We ran DFT (LDA) on Sn₄C₂AsSe [#187] (remark: doubtful: it includes the strain energy of another functional's geometry) and found that its E_f is 0.60 eV atom⁻¹.

When Ag₃AuSb₄Te₄ [#2] (P-1 order with 33% unlike pairs) is calculated with DFT-PBEsol, the E_f is 0.00 eV atom⁻¹.

When LaMnNP [#129] is calculated with DFT-r2SCAN (remark: doubtful), the E_f is -1.24 eV atom⁻¹.

We ran PET-OMat-S (machine-learned potential) on the Rh-Ni-Cu compound RhNi₆Cu [#123] and found that its E_f is 0.02 eV atom⁻¹.

When the Hf-Ru-Ni compound Hf₈Ru₃Ni [#123] is calculated with DFT-r2SCAN, the E_f is -0.44 eV atom⁻¹.

We ran DFT-HSE06 on the La-Y-Pd compound La₃Y₃Pd₈ [#146] and found that its E_f is -1.03 eV atom⁻¹.

We ran HSE06+D3(BJ) on Te₄As₃PS₂ [#8] (remark: doubtful: it includes the strain energy of another functional's geometry) and found that its E_f is 0.06 eV atom⁻¹.

When Ni₃PO₇ [#160] is calculated with PBE+U, the E_f is -1.40 eV atom⁻¹.

When the Ti-Au compound TiAu₃ [#59] is calculated with vdW-DF-cx, the E_f is -0.37 eV atom⁻¹.

When Hf3PdO [Cmcm] is calculated with DFT-r2SCAN, the E_f is -1.41 eV atom⁻¹.

When NiCo₃Ge₃Si [#146] is calculated with PET-OMat-S (machine-learned potential), the E_f is -0.28 eV atom⁻¹.

When the potassium bismuth niobium selenide KBi₂NbSe₆ [#12] is calculated with SevenNet-0 (machine-learned potential), the E_f is -0.62 eV atom⁻¹.

When IrRhZnAl [P-43m] is calculated with AM05 (remark: doubtful: it includes the strain energy of another functional's geometry), the E_f is -0.68 eV atom⁻¹.

When C₁₀H₆P₄O₄ [#69] is calculated with DFT (LDA) (remark: doubtful: it includes the strain energy of another functional's geometry), the E_f is -0.19 eV atom⁻¹.

We ran DFT-r2SCAN on MgHg₇S₄Se₄ [#156] (remark: doubtful) and found that its E_f is -0.37 eV atom⁻¹.

When the La-Mg compound LaMg₅ [#216] is calculated with PET-OMAD-S (machine-learned potential), the E_f is 0.00 eV atom⁻¹.